ordered Mg₀.₇₅Zn₀.₂₅O in I4/mmm (+1.2% biaxial strain in the (001) plane) was studied in PET-OMAD-S+D3(BJ) (machine-learned potential), where its E_strained − E_unstrained equals 2.677 meV atom⁻¹ and its average of the two in-plane principal stresses (tension taken as positive) equals 3.759 GPa.

Within WC, GaAlBAs₃ in P3m1 (+1% biaxial strain in the (11-20) plane) is found to have an E_strained − E_unstrained of 2.189 meV atom⁻¹ and an average of the two in-plane principal stresses (tension taken as positive) of 1.817 GPa.